{"compound": "F-43m ZnTe(111)B/P-3m1 Ag2BaS2(0001) heterointerface", "method": "r2SCAN+rVV10 with HSE06 band edges", "valence band lineup (ZnTe measured from Ag2BaS2) [eV]": 0.770, "conduction band lineup (ZnTe measured from Ag2BaS2) [eV]": 0.817}
{"compound": "P63mc CdBr2(0001) [4H polytype]/P-3m1 PtS2(0001) heterointerface, lattice match 2", "method": "r2SCAN+rVV10 with HSE06 band edges", "valence band lineup (CdBr2 measured from PtS2) [eV]": -2.00, "conduction band lineup (CdBr2 measured from PtS2) [eV]": 0.690}
{"compound": "Fm-3m Na2O(110) deposited on Cmce BaSiN2(010)", "method": "r2SCAN+rVV10", "work of separation per unit area [J m⁻²]": 0.737, "d_min (film–substrate) [Å]": 2.62, "interface dipole (ID) [eV]": 0.880}
{"compound": "GaP(001) with a C49-TiSi2 overlayer", "method": "r2SCAN with HSE06 band edges", "remark": "this method failed a lab check: a barrier's change between two contacts on one III–V crystal; this method failed a lab check: a barrier's change between two nitrides or other such compounds on Si or Ge", "n-type barrier height [eV]": 1.27, "p-type barrier height [eV]": 0.965}
{"compound": "P42/mnm MgF2(110) deposited on C2/c Y2SiO5(10-1)", "method": "r2SCAN+rVV10", "work of separation per unit area [J m⁻²]": 1.20, "d_min (film–substrate) [Å]": 1.97, "interface dipole (ID) [eV]": 0.284}
{"compound": "Cr(110) contact to single-layer WSe2", "method": "r2SCAN+rVV10 with HSE06 band edges", "remark": "this method failed a lab check: a barrier's change between two contacts, against spectra", "n-type barrier height [eV]": 0.759, "p-type barrier height [eV]": 0.990}
{"compound": "In2AsP(110) with a Rh overlayer", "method": "r2SCAN with HSE06 band edges", "remark": "this method failed a lab check: a barrier's change between two contacts on one III–V crystal; this method failed a lab check: a barrier's change between two nitrides or other such compounds on Si or Ge", "n-type barrier height [eV]": 0.0406, "p-type barrier height [eV]": 0.710}
{"compound": "tetragonal Be4Ni4RhSi", "space_group": "P4/m", "method": "r2SCAN", "calculated band gap [eV]": 0.00}
{"compound": "Pt3Au electrode on Al2O3", "method": "r2SCAN", "remark": "a learned potential made the glass; this method failed a lab check: effective work function on HfO₂", "EWF [eV]": 5.06}
{"compound": "InAs(110) with a Ru2Si overlayer", "method": "r2SCAN", "interfacial energy σ [J m⁻²]": 1.12}
{"compound": "Fm-3m Cu(111) on Cmc21 MoP2(010), fit 3", "method": "r2SCAN+rVV10", "work of separation per unit area [J m⁻²]": 2.10, "d_min (film–substrate) [Å]": 2.19, "contact potential across the interface [eV]": 0.155}
{"compound": "film of Pm-3m Ti3AlN(110) on Pm-3m BaSnO3(110), lattice match 2", "method": "r2SCAN+rVV10 with HSE06 band edges", "remark": "this method failed a lab check: a barrier's change between two metals on one substrate", "n-type barrier height [eV]": -0.795, "p-type barrier height [eV]": 3.38}
{"compound": "TiN(001)/Al-terminated V2AlC(0001) interface", "method": "r2SCAN+rVV10", "interface separation energy [J m⁻²]": 1.51, "work of adhesion Wad (at most 2γ_metal) [J m⁻²]": 1.51, "contact angle [deg]": 98.7, "equilibrium interfacial distance d0 [Å]": 2.38}
{"compound": "tetragonal As10BBe2Ga5Si2", "space_group": "I-4", "method": "r2SCAN", "average volume per atom [A^3/atom]": 20.1}
{"compound": "C15 ErPt2", "method": "r2SCAN", "remark": "4f moments left out", "net magnetization [Bohr magnetons per atom]": 0.00, "observed": "saturation moment per atom = 2.49 μB"}
{"compound": "tetragonal BeP2Zn2", "space_group": "I41/amd", "method": "r2SCAN", "density [g/cm³]": 4.06, "ΔE vs. competing phases [meV per atom]": 30, "E_coh [eV/atom]": 2.97}
{"compound": "P63/mmc Ti3Al(0001) deposited on Fm-3m K2Te(111)", "method": "r2SCAN+rVV10", "d_min (film–substrate) [Å]": 2.96, "interface dipole (ID) [eV]": 3.50}
{"compound": "Al0.8125Ga0.1875N/GaN on Al0.5Ga0.5N(0001)", "method": "HSE06 + SOC", "conduction band lineup (GaN measured from Al0.8125Ga0.1875N) [eV]": -1.04, "calculated band gap Eg of Al0.8125Ga0.1875N [eV]": 4.93, "calculated band gap Eg of GaN [eV]": 3.29}
{"compound": "Pt(001) on Sr2TiO4(001) (K2NiF4 structure)", "method": "r2SCAN+rVV10", "remark": "this method failed a lab check: a work of adhesion's change between two substrates", "interface separation energy [J m⁻²]": 1.49, "work of adhesion Wad (at most 2γ_metal) [J m⁻²]": 1.49, "contact angle [deg]": 114}
{"compound": "Ge/Cd0.125Mg0.875S on GaAs(110)", "method": "HSE06 + SOC", "valence band lineup (Ge measured from Cd0.125Mg0.875S) [eV]": 2.98, "calculated band gap Eg of Ge [eV]": 0.711, "calculated band gap Eg of Cd0.125Mg0.875S [eV]": 4.06}
{"compound": "CdIn3GeN5", "space_group": "C2221", "method": "r2SCAN", "elastic shear modulus [GPa]": 62, "Young's modulus [GPa]": 162}
{"compound": "Fm-3m NaCl(100)/P-62m CaP(10-10) heterointerface", "method": "r2SCAN+rVV10 with HSE06 band edges", "valence band lineup (NaCl measured from CaP) [eV]": -5.16, "conduction band lineup (NaCl measured from CaP) [eV]": 0.497}
{"compound": "Fd-3m C(111) on P63mc ZnO(0001)B, fit 2", "method": "r2SCAN+rVV10", "d_min (film–substrate) [Å]": 1.42}
{"compound": "ScSi on ZnS(110)", "method": "r2SCAN", "interfacial energy σ [J m⁻²]": -1.14}